Calculations on the band of the antisymmetric deformation of CH3 bonded to O (2 modes per cell) at the reacting site after the step O-H* + Si(nPr)(OMe)3 → O-Si(nPr)(OMe)2* + MeOH on hydroxylated α-cristobalite SiO2(101) (single silanols, 4.9 OH/nm²) (computational cell 1.6 nm² in area) with r²SCAN+rVV10 (remark: such values missed their lab check in r2SCAN+rVV10; the product may have lower forms) yield a harmonic wavenumber of the lowest mode in the band of 1485 cm^-1 and a ν̃_harm of the band's highest-wavenumber component of 1496 cm^-1.
With r²SCAN+rVV10, we obtain for the band of the wag of CH2 bonded to C and N (2 modes per cell) at the reacting site after the step Hf(NEtMe)4 → Hf(NEtMe)3* + NEtMe* on pristine β-Si3N4(0001) (computational cell 1.5 nm² in area) (remark: such values missed their lab check in r2SCAN+rVV10; the product may have lower forms) a harmonic wavenumber of the lowest mode in the band of 1355 cm^-1 and a ν̃_harm of the band's highest-wavenumber component of 1384 cm^-1.
Calculations on the band of the Si-H stretch of SiH bonded to three Si (4 modes per cell) at the reacting site before the step Si-H* + SiCl4 → Si-SiCl3* + HCl on H–Si(100)(2×1) with one Si–H bond per dimer atom (computational cell 1.2 nm² in area) with r²SCAN+rVV10 yield a harmonic wavenumber of the lowest mode in the band of 2155 cm^-1 and a ν̃_harm of the band's highest-wavenumber component of 2160 cm^-1.